## pristine (-111) facet of m-HfO2, Cl atom (in Cl3Ge; bonded to Ge) of reacted GeCl4 (split into Cl3Ge (on Hf and O) and Cl (on Hf)), coverage 0.76 per nm²
HSE06 ΔSCF on r2SCAN+rVV10 geometries results
remark: not checked against measurements; other products may be lower
ΔBE(Cl 2p3/2) vs. Cl bonded to Ge in GeCl4(g): -0.83 eV

## bare (111)-oriented palladium surface, Cl atom (bonded to Hf, and to Pd of the surface; one of 3 alike) of intact adsorbed HfCl4, coverage 0.95 per nm²
PBEsol ΔSCF on r2SCAN+rVV10 geometries results
remark: not checked against measurements
Cl 2p3/2 binding energy shift relative to Cl bonded to Hf in gas-phase HfCl4 (work function of the adsorbate-free surface added): -2.44 eV